Computed values

r2SCAN molecular dynamics gives a recoil event initiated on the aluminum sublattice of aluminum nitride (P63mc, No. 186) (wurtzite (B4), 4-fold coordinated by N, 192-atom box at 0 K, initial momentum about 3° from antiparallel to one atom-to-neighbor bond vector, 67° from the bond vector toward a neighbor, polar angle 72° from the c axis, with the Al atom 4.2 Å ahead lying 1.3 Å off the recoil axis) (remark: not checked against measurements; from the kinematics of one head-on collision with a free atom) a threshold Xe ion energy for any lasting displacement damage of 50.2 eV and a threshold electron energy for any lasting knock-on damage of 275 keV.
r2SCAN molecular dynamics predicts that a recoil event initiated on the germanium sublattice of SiGe (F-43m, No. 216) (4-fold coordinated by Si, 144 atoms in the cell, 0 K, knock-on direction ≈3° from [111] and 68° from an outward bond vector, Si atom 4.1 Å ahead and 2.1 Å off that line) (remark: not checked against measurements; from the kinematics of one head-on collision with a free atom) has a threshold Xe ion energy for any lasting displacement damage of 13.6 eV and a threshold electron energy for any lasting knock-on damage of 316 keV.
r2SCAN molecular dynamics gives a recoil event initiated on the silicon sublattice of silicon (Fd-3m, No. 227) (144-atom simulation box at 0 K, 4 bonded Si neighbours, knock-on along [0.84 -0.49 -1] at 15° to the direction towards one of them, Si atom 2.3 Å forward along the recoil axis and 0.6 Å off it) (remark: not checked against measurements; may be too low, as the damage wasn't relaxed; from the kinematics of one head-on collision with a free atom) a threshold Xe ion energy for any lasting displacement damage of 23.6 eV and a threshold electron energy for any lasting knock-on damage of 153 keV.
r2SCAN molecular dynamics gives a recoiling Si atom in Si3N4 (β-Si3N4 structure, bonded to 4 N, 182-atom cell at 0 K, kicked along [-0.23 -0.31 0.54 1], 41° from pointing at a bonded neighbour, on a line that passes 0.8 Å from the N atom 3.8 Å ahead) (remark: not checked against measurements; from the kinematics of one head-on collision with a free atom) a threshold Xe ion energy for any lasting displacement damage of 92.7 eV and a threshold electron energy for any lasting knock-on damage of 471 keV.
r2SCAN molecular dynamics predicts that a recoil event initiated on the oxygen sublattice of alumina (corundum, CN = 4 (Al), 190 atoms, 0 K, PKA direction [-0.57 1 -0.43 -0.25], 48° off a PKA-to-ligand vector, impact parameter b = 1.1 Å to O 4.5 Å ahead) (remark: this method missed its lab check in oxides; from the kinematics of one head-on collision with a free atom) has a threshold Xe ion energy for any lasting displacement damage of 80.3 eV and a threshold electron energy for any lasting knock-on damage of 191 keV.
r2SCAN molecular dynamics gives a recoiling Si atom in SiC (P63mc) (4H polytype, on one of the polytype's inequivalent sites, bonded to 4 C, 192-atom cell at 0 K, kicked about 3° off the line of one of its bonds, away from that neighbour, 69° from pointing at a bonded neighbour, 69° from the c axis, on a line that passes 1.6 Å from the C atom 3.2 Å ahead) (remark: not checked against measurements; from the kinematics of one head-on collision with a free atom) a threshold Xe ion energy for any lasting displacement damage of 40.8 eV and a threshold electron energy for any lasting knock-on damage of 245 keV.